Computed values

BiSbTe3 [R3m], sheet, 2 layers | HSE06 (remark: doubtful) | E_vac − E_CBM 4.4 eV
(010) Sb4Se3Te3 surface [C2/m], 4.2 Å thick film | LDA | E_vac − E_CBM 4.0 eV
BiInI2Br4 [P1], nanosheet, thickness 1 layer | LDA | E_vac − E_CBM 4.6 eV
(11-20) ilmenite sodium bismuthate surface [R-3], 11.2 Å thick film | r²SCAN+rVV10 | E_vac − E_CBM 5.9 eV